Within HSE06 on r²SCAN geometries, a Ga atom (bonded to 4 O; 3.23 Å from the defect) at an O vacancy holding one H (charge -1; as H on metal; the missing O was bonded to 2 Ga and 1 Zn; nearest metals Ga at 1.4 Å, Ga at 1.8 Å, Zn at 2.8 Å, Ga at 3.2 Å and Ga at 3.3 Å) in a-GaZnO (Ga:Zn = 5:1) (remark: such values missed their lab check; a learned potential made the glass; metals trap two of the electrons) is found to have a quadrupole interaction constant C_Q of the ⁷¹Ga nucleus of 8.2 MHz.

A Ga atom (bonded to 4 O; 3.64 Å from the defect) at an O vacancy holding one H (charge -1; as H on metal; the missing O was bonded to 1 In and 2 Ga; nearest metals Ga at 1.3 Å, Ga at 2.0 Å, In at 2.2 Å, Ga at 3.5 Å and Ga at 3.6 Å) in a-InGaO (In:Ga = 1:5) was studied in HSE06 on r²SCAN geometries (remark: such values missed their lab check; a learned potential made the glass; metals trap two of the electrons, and in HSE06 such forms are almost never as stable as charge +1), where its quadrupole interaction constant C_Q of the ⁷¹Ga nucleus equals -9.2 MHz.

Within DFT (r2SCAN), a Ga atom (with a share of the trapped electrons; neighbours O at 1.88, 1.97, 2.08 and 2.08 Å; nearest metal Ga at 2.54 Å; 1.65 Å from the defect) at an O vacancy (charge 0; the missing O was bonded to 3 Ga; nearest metals Ga at 1.4 Å, Ga at 1.7 Å, Ga at 2.3 Å, Ga at 3.0 Å and Ga at 3.6 Å) in amorphous Ga2O3 (remark: such values missed their lab check; a learned potential made the glass) is found to have a quadrupole interaction constant C_Q of the ⁷¹Ga nucleus of -27.2 MHz and an electric field gradient asymmetry parameter of 0.18.

Within DFT (r2SCAN), a Ga atom (bonded to 6 O; 3.79 Å from the defect) at an O vacancy (charge +2; the missing O was bonded to 3 In and 1 Ga; nearest metals In at 2.4 Å, In at 2.5 Å, In at 2.5 Å, Ga at 2.5 Å and Ga at 3.2 Å) in amorphous In-Ga-Zn-O (In:Ga:Zn = 1:4:1) (remark: such values missed their lab check; a learned potential made the glass; includes a lasting rearrangement of the glass) is found to have a quadrupole interaction constant C_Q of the ⁷¹Ga nucleus of -6.5 MHz and an electric field gradient asymmetry parameter of 0.57.

A Ga atom (bonded to 5 O at 1.85 to 2.03 Å) in a-GaZnO (Ga:Zn = 2:1) (melt-quench model no. 7, without defects) was studied in LAK on r²SCAN geometries (remark: such values missed their lab check; a learned potential made the glass), where its quadrupole interaction constant C_Q of the ⁷¹Ga nucleus equals 15.7 MHz.